At the HSE06@PBE level, BeZnSe₂ (R3m, no. 160) (+1% biaxial strain in the (0001) plane) shows a theoretical minimum direct energy gap of 3.374 eV.
According to DFT (PBE), ZrVN (P4/nmm, no. 129) has an atomic volume of 13 Å³ per atom.